Calculated properties

Task: estimate the PBEsol result for the band of the O-H stretch of weakly hydrogen-bonded OH bonded to Si (the lower in wavenumber of 2 such; one mode per cell) at the reacting site before the step O-H* + Hf(OEt)4 → O-Hf(OEt)3* + EtOH on α-cristobalite SiO2(101) with 4.9 single silanols per nm² (1.6 nm² cell) (remark: such values missed their lab check in r2SCAN+rVV10).
Answer: vibrational frequency in the harmonic approximation 3493 1/cm

Q: What does PBEsol give for the band of the wag of H bonded to Ru and Si (one mode per cell) at the reacting site after the step Si-H* + Ru(EtCp)(dmpd) → Si-Ru(EtCp)* + Hdmpd (dmpd = 2,4-dimethylpentadienyl) on Si(100)-(2×1):H with one H bonded to each Si of every dimer (1.2 nm² cell) (remark: the product may have lower forms)?
A: The vibrational frequency in the harmonic approximation is 515 1/cm.